Calculated properties

compound  case  method  remark  reactive adsorption energy E_ads vs. gas-phase adsorbate (more negative = stronger binding) [eV]
O2 on the α-cristobalite SiO2(101) facet with 4.9 OCH3 moieties per nm²  coverage 0.61 per nm², reacted: O2H (with H from the surface, on C)  rev-vdW-DF2//r²SCAN+rVV10  not checked against measurements; other products may be lower  -1.31
GaEt3 adsorbed on Ge(100)-(2×1), with one OH and one H on each dimer, and every OH on the same side of the row  coverage 0.78 per nm², reacted: split into GaC4H11O (with OH from the surface, on O) and C2H5 (on Ge), 1 Ga-C bond opened  RPBE-D3//r²SCAN+rVV10  not checked against measurements; other products may be lower  -1.52
SiH2Cl2 adsorbed on fluorinated wurtzite ZnO(0001), with 5.6 bridging F per nm²  coverage 0.92 per nm², reacted: split into SiH2FCl (with F from the surface, unbound) and Cl (on Zn), 1 Si-Cl bond opened  rev-vdW-DF2//r²SCAN+rVV10  not checked against measurements; the slab has an unscreened polarization field; other products may be lower  -1.64
SiH2Cl2 adsorbed on hydroxylated α-Al2O3(1-102), with 4.1 terminal OH and 4.1 bridging OH per nm²  coverage 0.82 per nm², reacted: split into SiH2Cl (on O) and Cl (on Al), 1 Si-Cl bond opened  rev-vdW-DF2//r²SCAN+rVV10  not checked against measurements; other products may be lower  -1.55
SiMe3(NMe2) adsorbed on bare rutile GeO2(110)  coverage 0.93 per nm², reacted: split into SiC3H9 (on O) and C2H6N (on Ge), 1 Si-N bond opened  rev-vdW-DF2//r²SCAN+rVV10  not checked against measurements; depends on the slab's thickness; other products may be lower  -1.98
Hf(NEtMe)4 adsorbed on bare TiN(111), ending in Ti  coverage 0.68 per nm², reacted: split into HfC12H29N4 (on Ti) and 3 × H (on Ti), 4 C-H bonds opened and 1 Hf-H bond formed  r²SCAN+rVV10  this method missed its lab check; the slab's magnetism is unchecked; the slab's magnetism is probably much exaggerated; other products may be lower  -8.70
F2 on an initially clean (10-10) surface of GaN  coverage 1.01 per nm², reacted: split into 2 × F (on Ga), 1 F-F bond opened  HSE06-D3//r²SCAN+rVV10  not checked against measurements  -5.64
MoCl5 on the rutile TiO2 (110) surface, bare  coverage 0.87 per nm², reacted: split into MoCl3 (on O and Ti) and 2 × Cl (on Ti), 2 Mo-Cl bonds opened  RPBE-D3//r²SCAN+rVV10  not checked against measurements; depends on the slab's thickness; other products may be lower  -2.64
GeH4 adsorbed on bare monoclinic HfO2(001)  coverage 0.95 per nm², reacted: split into GeH3 (on O) and H (on Hf), 1 Ge-H bond opened  RPBE-D3//r²SCAN+rVV10  not checked against measurements; the surface is metastable, as it has a lower form; other products may be lower  -0.65
SiH3(NMe2) adsorbed on hydroxylated monoclinic ZrO2(001), with 7.5 bridging OH per nm²  coverage 0.93 per nm², reacted: SiC2H10N (with H from the surface, on O and Zr)  r²SCAN+rVV10  not checked against measurements; other products may be lower  -1.29
Hf(NMe2)4 adsorbed on amorphous Ta2O5 with 4.7 OH per nm²  coverage 0.79 per nm², reacted: HfC8H26N4 (with H2 from the surface, on O)  ωB97M-V//r²SCAN+rVV10  not checked against measurements; one small patch, and a learned potential made the glass; the surface is metastable, as it has a lower form; other products may be lower  -4.54
Zr(NEtMe)4 adsorbed on hydroxylated β-Ga2O3(010), with 5.8 terminal OH and 5.8 bridging OH per nm²  coverage 0.49 per nm², reacted: ZrC12H34N4 (with H2 from the surface, on O)  rev-vdW-DF2//r²SCAN+rVV10  not checked against measurements; other products may be lower  -2.43
MoCl5 adsorbed on bare bixbyite In2O3(111)  coverage 0.56 per nm², reacted: split into MoOCl3 (with O from the surface, on In and O) and 2 × Cl (on In), 2 Mo-Cl bonds opened  rev-vdW-DF2//r²SCAN+rVV10  not checked against measurements; other products may be lower  -5.10
MoO2Cl2/TiO2-terminated tetragonal SrTiO3(001) (clean)  coverage 0.83 per nm², reacted: split into MoO2 (on O and Ti) and 2 × Cl (on Ti), 2 Mo-Cl bonds opened  ωB97M-V//r²SCAN+rVV10  not checked against measurements; the real surface's reconstruction is left out; other products may be lower  -3.44
SiH2I2 adsorbed on bare Ni(111)  coverage 1.20 per nm², reacted: split into SiH2 (on Ni) and 2 × I (on Ni), 2 I-Si bonds opened  vdW-DF2  the same calculation in r2SCAN+rVV10 missed its lab check; other products may be lower  -2.48
CF2 adsorbed on bare Si(111), with adatoms and rest atoms (2×2)  coverage 0.65 per nm², reacted: split into CF (on Si) and F (on Si), 1 C-F bond opened  HSE06-D3//r²SCAN+rVV10  the same calculation in r2SCAN+rVV10 missed its lab check; other products may be lower  -3.80
PCl3 adsorbed on bare cubic TaN(100), distorted  coverage 0.65 per nm², reacted: split into P (on N and Ta) and 3 × Cl (on Ta), 3 P-Cl bonds opened  r²SCAN+rVV10  this method missed its lab check; the thin slab distorts; the surface is metastable, as it has a lower form  -7.29